Formula & Symmetry & Case & Functional & Remark & Substitution energy E_sub [eV] \\
\hline
Cd4ZnSeTe4 & I-4m2, No. 119 & Cd-site Al (Al_Cd) (next to 4 Te), 1/20 substitution & r2SCAN meta-GGA & doubtful & 0.95 \\